First-principles data

With TASK, we obtain for the (11-20) surface of RbScTe2 (R-3m) (8.5 Å film) an electron affinity of 2.27 eV.
Calculations on the (001) surface of rhodium bismuth selenide RhBiSe (P213) (12.6 Å film) with r2SCAN yield an electron affinity of 4.50 eV.
Calculations on the (110) surface of lead tin sulfide Pb2SnS3 (Pmmn) (11.7 Å film) with HSEsol yield an electron affinity of 3.38 eV.
With LDA, we obtain for the (100) surface of calcium tin telluride Ca2SnTe3 (Immm) (8.9 Å film) an electron affinity of 3.29 eV.
With vdW-DF2, we obtain for the (100) surface of PbCdSnTe3 (Imm2) (8.8 Å film) an electron affinity of 4.69 eV.
Calculations on the (100) surface of rubidium lithium tungsten oxide RbLiWO4 (I-4) (5.8 Å film) with HSE06 yield an electron affinity of 1.09 eV.
Calculations on the (010) surface of SrCF (C2/m) (8.1 Å film) with r2SCAN yield an electron affinity of 1.09 eV.
Calculations on the (11-20) surface of CsGaBiH (P3m1) (11.3 Å film) with AM05 yield an electron affinity of 2.09 eV.
With HISS, we obtain for a nanosheet of ZnYPS (R-3m) (2 layers) an electron affinity of 4.96 eV.
Calculations on the (100) surface of K5H4F (Immm) (3.9 Å film) with LDA yield an electron affinity of 1.09 eV.
With LDA, we obtain for a nanosheet of CuC3NH4I an electron affinity of 3.78 eV.
With PBEsol, we obtain for the (100) surface of Sr2HfSnO6 (I4/m) (8.5 Å film) an electron affinity of 3.53 eV.
Calculations on an Al_B center in a sheet of BSe (1 in 32) with PBEsol yield an electron affinity of 3.12 eV.
Calculations on a (100) thin film of beryllium zinc telluride BeZn2Te3 (about 8 Å thick ({110} on the underlying cubic axes), with Se for the outermost Te) with HISS yield an electron affinity of 3.17 eV.
Calculations on a sheet of CrSCl (P3m1) (1 layer) with LDA (remark: doubtful) yield an electron affinity of 5.29 eV.
Calculations on a nanosheet of CaO4Cl2 (Ccce) (1 layer) with rMS-RPBEl yield an electron affinity of 1.06 eV.
Calculations on a (001) film of PaCl4 (about 8 Å thick, with I for the outermost Cl) with SCAN+rVV10 yield an electron affinity of 4.67 eV.
Calculations on the (11-20) surface of potassium copper chloride KCuCl2 (R-3m) (9.7 Å film) with PBEsol+D3(BJ) yield an electron affinity of 2.20 eV.
Calculations on a (010) film of Ag2AlF5 (about 14 Å thick (on the ordered crystal's own axes), with Br for the outermost F) with HSE06 yield an electron affinity of 5.46 eV.
Calculations on a (11-20) thin film of Rb3HCl2 (about 9 Å thick ({110} on the underlying cubic axes), with Tl for the outermost Rb) with r2SCAN yield an electron affinity of 1.05 eV.
Calculations on the (001) surface of Mg2C3 (Pnnm) (7.4 Å film) with SCAN yield an electron affinity of 2.45 eV.
With HSE06, we obtain for the (11-20) surface of silver zirconium chloride Ag2ZrCl6 (R-3) (9.9 Å film) an electron affinity of 4.10 eV.
With r2SCAN, we obtain for a nanosheet of HfSSe (C2/m) (1 layer) an electron affinity of 5.10 eV.
With HSE12s, we obtain for the (11-20) surface of potassium scandium selenide KScSe2 (R3m) (13.8 Å film) an electron affinity of 2.36 eV.
Calculations on the (110) surface of AlGaNP (Pmc21) (6.1 Å film) with PBEsol yield an electron affinity of 3.42 eV.
With r²SCAN+rVV10, we obtain for the (001) surface of Na3Ca2TaO6 (Fddd) (4.9 Å film) an electron affinity of 1.06 eV.
With TASK, we obtain for the (0001) surface of CdO (P63/mmc) (4.7 Å film) an electron affinity of 3.25 eV.
With PBEsol, we obtain for the (110) surface of tin germanide SnGe2 (Imma) (6.0 Å film, hydrogen-capped) an electron affinity of 3.16 eV.
With r2SCAN, we obtain for the (100) surface of Al2PAs (Pca21) (13.6 Å film) an electron affinity of 4.08 eV.
With BLYP, we obtain for the (010) surface of ordered CdS0.75Te0.25 (Cm) (8.5 Å film) an electron affinity of 3.70 eV.
With TASK, we obtain for the (11-20) surface of ordered MgSe0.5Te0.5 (R3m) (19.7 Å film) an electron affinity of 2.09 eV.
Calculations on the (100) surface of ScSr2O3F (P4/nmm) (8.0 Å film) with r2SCAN yield an electron affinity of 0.97 eV.